DFT results

Formula	Symmetry	System	Theory	Remark	Result
amorphous indium-gallium oxide (1:1 In:Ga)	-	Ga atom (bonded to 4 O at 1.83 to 1.89 Å), non-defective cell, melt-quench realization 5	LAK on r2SCAN geometries	such values missed their lab check; a learned potential made the glass; the sign means little, as η is near 1	C_Q (e²qQ/h) of ⁷¹Ga -11.9 MHz
Al₃Li	Pm-3m, #221	aluminum–lithium divacancy	r²SCAN	this method missed its lab check on diffusion in compounds; its lowest form is 2 × Li vacancy plus Li on Al's site	ETS with the unreconstructed defect as the energy zero 0.55 eV
reaction WH2Cp2* + H* → WH2(Cp)* + CpH* on W(110)	-	-	harmonic transition-state theory on RPBE//rev-vdW-DF2	the saddle is only one stage's, and another may be higher; the barrier may be far too high, as the path may not begin at the reactant's lowest pose; DFT didn't follow the whole path	base-10 logarithm of the per-site reverse rate constant in s⁻¹ at 300 °C and unit coverages 1.3
alpha-tellurium dioxide	P4₁2₁2, #92	palladium at an interstitial site (Pdᵢ)	r²SCAN	-	nearest-neighbour distance dNN of Pd (neighbour: O), charge +4 1.94 Å; nearest-neighbour distance dNN of Pd (neighbour: O), charge +3 1.96 Å; nearest-neighbour distance dNN of Pd (neighbour: O), charge +2 1.98 Å; nearest-neighbour distance dNN of Pd (neighbour: O), charge +1 2.06 Å; nearest-neighbour distance dNN of Pd (neighbour: O), charge 0 2.00 Å